| Formula | Space group | Theory | Result | expt. |
|---|---|---|---|---|
| NpPbCa<sub>2</sub>O<sub>6</sub> | #146 | r2SCAN shifted to the HSE06 gap | refractive index at long wavelengths 2.17; electronic permittivity 4.73; refractive index at 589 nm 2.28; birefringence at long wavelengths 0.014; birefringence at 589 nm 0.007; Abbe number 12 | - |
| β-Ca<sub>2</sub>(SO<sub>4</sub>)<sub>2</sub>·H<sub>2</sub>O | - | r2SCAN shifted to the HSE06 gap | refractive index at long wavelengths 1.58; electronic permittivity 2.51; refractive index at 589 nm 1.60; birefringence at long wavelengths 0.012; birefringence at 589 nm 0.012; Abbe number 80 | CaSO4(H2O)0.5 (alloy, β-hemihydrate): refractive index = 1.556 (at 589 nm, greatest principal value, varies with preparation method) |
| Na5AlS4 | P21/m | r2SCAN shifted to the HSE06 gap | refractive index at long wavelengths 1.90; electronic permittivity 3.60; refractive index at 589 nm 1.96; birefringence at long wavelengths 0.007; birefringence at 589 nm 0.009; Abbe number 20 | - |
| monoclinic barium orthotitanate | - | r2SCAN shifted to the HSE06 gap | refractive index at long wavelengths 1.90; electronic permittivity 3.63; refractive index at 589 nm 1.94; birefringence at long wavelengths 0.042; birefringence at 589 nm 0.045; Abbe number 38 | refractive index = 1.954 (at 589 nm, greatest principal value) |
| Rb2Pu2TiSe6 | C2/m | r2SCAN+rVV10 shifted to the HSE06 gap | refractive index at long wavelengths 2.73; electronic permittivity 7.44; refractive index at 589 nm 2.33; birefringence at long wavelengths 0.726; birefringence at 589 nm 0.202; onset of direct absorption at 1 per μm 1.26 eV | - |
| LiAtO<sub>3</sub> | #173 | r2SCAN shifted to the HSE06 gap + spin-orbit coupling | refractive index at long wavelengths 2.27; electronic permittivity 5.15; refractive index at 589 nm 2.39; birefringence at long wavelengths 0.210; birefringence at 589 nm 0.252; Abbe number 13 | - |
| AgLiSe | #70 | r2SCAN shifted to the HSE06 gap | refractive index at long wavelengths 2.39; electronic permittivity 5.73; refractive index at 589 nm 2.57; birefringence at long wavelengths 0.052; birefringence at 589 nm 0.085; onset of direct absorption at 1 per μm 2.96 eV | - |
| C<sub>15</sub>H<sub>18</sub>N<sub>2</sub> | #2 | r2SCAN+rVV10 shifted to the HSE06 gap | refractive index at long wavelengths 1.77; electronic permittivity 3.14; refractive index at 589 nm 1.82; birefringence at long wavelengths 0.287; birefringence at 589 nm 0.338; Abbe number 19 | - |
| C14H19NO | Pc | r2SCAN+rVV10 shifted to the HSE06 gap | refractive index at long wavelengths 1.70; electronic permittivity 2.87; refractive index at 589 nm 1.72; birefringence at long wavelengths 0.096; birefringence at 589 nm 0.106; Abbe number 34 | - |
| InCs<sub>2</sub>P | #38 | r2SCAN+rVV10 shifted to the HSE06 gap | refractive index at long wavelengths 2.88; electronic permittivity 8.31; refractive index at 589 nm 2.76; birefringence at long wavelengths 0.448; birefringence at 589 nm 1.223; onset of direct absorption at 1 per μm 0.74 eV | - |
| MnZnCaF<sub>6</sub> | #163 | r2SCAN+U shifted to the HSE06 gap | refractive index at long wavelengths 1.49; electronic permittivity 2.21; refractive index at 589 nm 1.50; birefringence at long wavelengths 0.026; birefringence at 589 nm 0.027; Abbe number 78 | - |
| C<sub>15</sub>H<sub>18</sub>N<sub>2</sub>O<sub>5</sub> | #2 | r2SCAN+rVV10 shifted to the HSE06 gap | refractive index at long wavelengths 1.86; electronic permittivity 3.45; refractive index at 589 nm 1.98; birefringence at long wavelengths 0.616; birefringence at 589 nm 0.824; onset of direct absorption at 1 per μm 3.41 eV | - |